DFT results

| formula | space group | case | functional | remark | result |
|---|---|---|---|---|---|
| Cl on O's site in amorphous InGaZnO4 (cooled at 3 K/ps) | - | at an O site originally bonded to Zn at 1.99 Å, In at 2.03 Å, In at 2.05 Å, Fermi level at the conduction band minimum, against ½Cl2 and ½O2 | HISS | a learned potential made the glass; not checked against measurements; one site in one model | formation energy (charge +1) 1.85 eV |
| shorted parallel-plate capacitor made of (0001)-oriented WZ GaN and (111)-oriented, nitrogen-terminated HfN electrodes | - | 8 cation planes thick, rock-salt HfN strained to fit the film, abrupt single-domain model, at the interface that the polarization points away from | r2SCAN+rVV10 | not checked against measurements; an electrode reconstructed | areal density of contacts from the film's N to the electrode's Hf 11.4 per nm²; shortest length of contacts from the film's N to the electrode's Hf 2.16 Å; mean length of contacts from the film's N to the electrode's Hf 2.16 Å; areal density of contacts from the film's Ga to the electrode's Hf 34.2 per nm²; shortest length of contacts from the film's Ga to the electrode's Hf 3.36 Å; mean length of contacts from the film's Ga to the electrode's Hf 3.37 Å |
| gaseous Ni(PMe3) | - | name: (trimethylphosphine)nickel | r2SCAN-D4//ωB97X-D3(BJ) | not checked against measurements; the double hybrid and the other functionals disagree; a ground state's spin is unsure | vertical ionization energy 5.92 eV; adiabatic ionization energy 5.87 eV; adiabatic electron affinity (the anion is in loosely held pieces) -0.28 eV |
| Ta substituting for Ni at the Σ5 (310)[001] symmetric tilt grain boundary in CsCl-type NiAl | - | one solute atom per 0.78 nm² | PBEsol | not checked against measurements | Rice-Wang change in the work of separation per solute atom (negative if embrittling) (solute left where the cleavage finds it) 1.29 eV |
| α-quartz SiO$_2$ | - | substitutional Mg on the Si site complexed with an interstitial H atom, net spin 0 μB at charge +1 and 1 μB at charge 0, in a metastable form at charge 0 | DD-r2SCAN | it has rearranged away from the named sites; a lower electronic state was found; one vibration describes it poorly; from an extrapolated curve; such barriers missed their lab check, and real ones can be far lower | classical capture barrier from the configuration-coordinate curves (electron capture at charge +1) 0.27 eV |
| CaF$_2$ | Fm$\bar{3}$m, no. 225 | substitutional S on the F site | HSE06 | - | distance from the S atom to its nearest neighbour, Ca (charge 0) 2.59 Å; displacement of the S atom from the lattice site (charge 0) 0.01 Å; distance from the S atom to its nearest neighbour, Ca (charge -1) 2.49 Å; displacement of the S atom from the lattice site (charge -1) 0.01 Å |
| the reaction CNH* → CN* + H* on Co/Si-terminated CoSi(100) | - | - | r2SCAN+rVV10//rev-vdW-DF2 | not checked against measurements; the slab's lower magnetic state isn't used | reaction energy (each species adsorbed separately) 0.31 eV |
| monoclinic HfO$_2$ | P2$_1$/c, no. 14 | substitutional As on the O site, on the O site with 4 Hf neighbours at a mean 2.20 Å, net spin 1 μB at charge +4 and 0 μB at charge +3 | HSE06 | it has rearranged away from the named sites; one charge is never the lowest (negative U); an unsure charge correction | mass-weighted displacement ΔQ between the charge states (+4/+3) 2.47 amu^½ Å; largest displacement of an atom between the charge states (+4/+3) 0.10 Å |
| Ti_Ga + H near the interface of amorphous HfO$_2$ on amorphous InGa$_3$Zn$_2$O$_8$ | - | 3.0 Å into the amorphous InGa3Zn2O8 from interface 1 | HSE06 | one site in one model; includes a wider rearrangement of the stack; not checked against measurements | binding energy (positive if bound) relative to a free H atom (Fermi level at the VBM of amorphous InGa3Zn2O8) 5.83 eV; binding energy (positive if bound) relative to a free H atom (Fermi level at mid-gap of amorphous InGa3Zn2O8) 4.40 eV; binding energy (positive if bound) relative to a free H atom (Fermi level at the CBM of amorphous InGa3Zn2O8) 2.97 eV |
| bare Ta(110) slab | - | surface Ta atom (bonded to 14 Ta; 2.2 Å below the surface's top heavy atom; one of 16 alike) | r2SCAN+rVV10 | - | shortest bond length Ta-Ta 2.78 Å; longest bond length Ta-Ta 3.29 Å |
| AuAl$_2$ | Fm$\bar{3}$m, no. 225 | fluorite-type structure, in tension along [100], other stresses relaxed | RPBE | - | true tensile stress (at 1% tensile strain) 0.62 GPa; true tensile stress (at 2.5% tensile strain) 1.53 GPa; true tensile stress (at 5% tensile strain) 2.89 GPa; true tensile stress (at 7.5% tensile strain) 4.17 GPa; true tensile stress (at 10% tensile strain) 5.54 GPa; true tensile stress (at 12.5% tensile strain) 7.05 GPa |
| the reaction Ru(acac)(CO)2* → Ru(CO)2* + acac* on Ru(10-11) | - | acac: acetylacetonate | harmonic transition-state theory on RPBE//rev-vdW-DF2 | - | log10 of the forward rate constant in s⁻¹ (200 °C) -1.1; log10 of the forward rate constant in s⁻¹ (300 °C) 1.2; log10 of the forward rate constant in s⁻¹ (400 °C) 2.9; log10 of the backward rate constant in s⁻¹ (300 °C, per site at unit coverages) 2.6 |
| 2H-MoTe$_2$ (space group P63/mmc) doped with 1.6×10²¹ cm⁻³ niobium occupying 12.5% of the molybdenum sites | - | bulk layered crystal, periodic array of neutral dopants, at the undoped r2SCAN+rVV10 lattice, no spin-orbit coupling | LAK on r2SCAN+rVV10 geometries | not checked against measurements | Fermi level below the valence band edge (undoped host with as many holes in rigid bands) 0.211 eV; density of states at the Fermi level (undoped host with as many holes in rigid bands) 1.7e+22 per eV per cm³ |
| diamond cubic Si | Fd-3m | Ag on Si's site, charge 0, spin 1/2, about Cs symmetry, nucleus: Si with 4 Si at 2.35 to 2.36 Å, 3.78 Å from the atom with the most spin, mean of 4 alike | HSE06 | not the lowest state that a search found; not HSE06's ground state; may be spin-contaminated; sensitive to the k-mesh | net spin on the atom (in its Voronoi cell) 0.033 electrons; net s spin on the atom (in its PAW sphere) 0.003 electrons; net p spin on the atom (in its PAW sphere) 0.013 electrons; net d spin on the atom (in its PAW sphere) 0.001 electrons |
| reactant complex of the gas-phase oxidative addition Ir(C2H4)Cp + H2O → IrH(C2H4)Cp(OH) | - | singlet | r2SCAN-D4//ωB97X-D3(BJ) | not checked against measurements | enthalpy at 298 K relative to the separated reactants -60.6 kJ/mol |
| gas-phase reaction WCl3 → WCl2 + Cl | - | - | RPBE//PBE0-D3(BJ) | a ground state's spin is unsure | reaction enthalpy at 298 K 413.6 kJ/mol |
| gas-phase reaction MgCpF → MgCp + F | - | - | a collision-limit estimate on CCSD(T)//PBE0-D3(BJ) | not checked against measurements | log10 of an upper bound on the high-pressure rate constant in s⁻¹ (200 °C) -48.3; log10 of an upper bound on the high-pressure rate constant in s⁻¹ (300 °C) -37.0; log10 of an upper bound on the high-pressure rate constant in s⁻¹ (400 °C) -29.0 |
| amorphous Ta$_2$O$_5$ with 4.7 OH per 100 Å² of surface | - | reaction RuCp2 → Ru(C5H5)* + C5H5* (RuCp2 = bis(cyclopentadienyl)ruthenium), 1.27 nm² cell, gas at 10 Pa | transition-state theory on rev-vdW-DF2//r2SCAN+rVV10 | this method missed its lab check on sticking probabilities; one patch of a glass that a learned potential made; the saddle may be that of another motion; the slab has a lower form; with estimated vibrations | log10 of the rate constant of the reaction from the adsorbed state in s⁻¹ (250 °C) -11.7 |
| β-Si$_3$N$_4$ | P6$_3$/m, no. 176 | substitutional Au on the Si site, charge -3, Au relaxed off the site, no free-carrier scattering, 1e20 defects/cm³ | r2SCAN + T-matrix and Boltzmann transport | this method missed its lab check on dopants that give free carriers; the defect's scattering is probably a little low; this method makes the pure crystal's conductivity far too high | lattice thermal conductivity at 300 K (perpendicular to c) 30.0 W/(m K); lattice thermal conductivity at 300 K (along c) 57.9 W/(m K) |
| gaseous InMe(OH)2 | - | name: dihydroxo(methyl)indium | r2SCAN-D4//ωB97X-D3(BJ) | not checked against measurements | adiabatic ionization energy 9.17 eV; adiabatic electron affinity 0.88 eV; anion vertical detachment energy 1.70 eV |
| MoI2 adsorbed on Mo(321) | - | - | rev-vdW-DF2 | this method missed its lab check; some starts fell apart, so it may be short-lived | formation energy (against Mo(s), HI(g) and H2(g)) -4.95 eV |
| a-Al$_2$O$_3$ surface, F surface density 7.2 nm⁻² | - | reaction Al(OCH3)* + F* + Si(CH3)3(OCH3)(g) → Al(OCH3)2* + SiF(CH3)3(g) at a top Al atom (originally bonded to 2 O and 2 F), 1.11 nm² cell | rev-vdW-DF2//r2SCAN+rVV10 | not checked against measurements; one patch of a glass that a learned potential made; the surface is metastable, as it has a lower form | reaction energy of the ligand's uptake -0.09 eV |
| Re(0001) with a terrace Br coverage of 1.0 nm⁻² | - | etch step *Re + *Br → ReBr(g) (the Re is an adatom, and takes Br from the terrace), 1.05 nm² cell | r2SCAN+rVV10 | the open-shell product is less sure | zero-point correction to the reaction energy (to the separated products) -0.03 eV |
| interstitial F at the (011) twin boundary in MnP-type NiSi | - | 1.51 solute atoms per nm² | RPBE | not checked against measurements | segregation energy from the same sort of site in bulk NiSi (negative if bound) (most stable site) -0.47 eV |
| Mg$_3$In | P6$_3$/mmc, no. 194 | r2SCAN structure | r2SCAN + Boltzmann transport with a constant relaxation time | this method missed its lab check on Hall coefficients for a constant mean free path; the mean Hall coefficient's sign depends on the scattering that is assumed | ordinary weak-field Hall coefficient at 295 K (negative if electron-like) (field along a) 0.230 ×10⁻¹⁰ m³/C; ordinary weak-field Hall coefficient at 295 K (negative if electron-like) (field along c) -0.232 ×10⁻¹⁰ m³/C; ordinary weak-field Hall coefficient at 295 K (negative if electron-like) (averaged over directions) 0.076 ×10⁻¹⁰ m³/C |
| the reaction SiH4* → SiH3* + H* on Rh(111) precovered with 7.0 Cl per nm² | - | 1.01 nm² cell | optB88-vdW//rev-vdW-DF2 | the same calculation in rev-vdW-DF2 missed its lab check on clean surfaces' barriers; an adsorbed state may be short-lived; it may split as it lands | activation barrier from the adsorbed reactant 0.03 eV |
| cleavage of hydrogen from surface-bound COH, with CO and H both staying adsorbed, on TaSi$_2$(10$\bar{1}$2) terminated by silicon | - | - | r2SCAN+rVV10//rev-vdW-DF2 | not checked against measurements | reaction energy (each species adsorbed separately) -0.86 eV |
| gas-phase reaction Al(CH3)2Cp → Al(CH3) + cyclo[CH(CH3)CHCHCHCH] | - | - | transition-state theory on PBE0-D3(BJ) with Lindemann falloff | the same calculation in ωB97M-V missed its lab check on main-group rates | log10 of the rate constant in s⁻¹ (300 °C, in 100 Pa of N2) -15.2 |
| bare W(110) slab | - | surface W atom (bonded to 10 W, and to Hf of the adsorbate; 0.2 Å below the adsorbate-free surface's top heavy atom) beside intact adsorbed HfBr4, coverage 0.88 per nm² | PBEsol ΔSCF on r2SCAN+rVV10 geometries | its lab check passed, but had no case like this; at best metastable, as a reacted form is lower | core-level W 4f7/2 binding energy (from the Fermi level, calibrated to one measured line) 30.61 eV; core-level W 4f7/2 binding-energy shift (relative to the substrate's own line) -0.78 eV |
| Pd$_2$Si | P$\bar{6}$2m, no. 189 | stoichiometric crystal | RPBE + transition-state theory with r2SCAN vibrations | the same calculation in r2SCAN missed its lab check on diffusion in compounds; the crystal distorts easily, so it may depend on the cell; a lower path may exist | Arrhenius activation energy at 300 °C of the net-transport (not tracer) diffusivity of Pd (in the basal plane) 0.86 eV |
| amorphous InGaZnO_x (In/Ga/Zn molar ratio 3/1/1) | - | O atom (neighbours Zn at 1.95 Å (which has 4 O), In at 2.14 Å (5 O), In at 2.17 Å (5 O), In at 2.33 Å (6 O); 2.84 Å from the defect) at an O vacancy (charge +1; the missing O was bonded to 3 In and 1 Zn; nearest metals In at 2.1 Å, In at 2.3 Å, Zn at 2.6 Å, In at 2.7 Å and Zn at 2.9 Å) | LAK on r2SCAN geometries | a learned potential made the glass; it may ionize in a larger cell; this form is never the stable one in HSE06 | net s spin on the atom (in its PAW sphere) 0.012 electrons; net p spin on the atom (in its PAW sphere) 0.045 electrons |
| bare, unpassivated (100) TiN | - | C atom (in C8H10O2Ru; bonded to 2 H, C and Ru; one of 2 alike) of the adsorbed product of the step Ru(dmbd)(CO)3 → Ru(dmbd)(CO)2* + CO* (dmbd = 2,3-dimethylbutadiene), coverage 0.86 per nm² | r2SCAN ΔSCF on r2SCAN+rVV10 geometries | its lab check passed, but had no case like this; the product may have lower forms; the hole is probably overscreened in this small cell; a charge-transfer final state, so the main line may lie higher | core-level C 1s binding energy (from the Fermi level, calibrated to one measured line) 283.95 eV |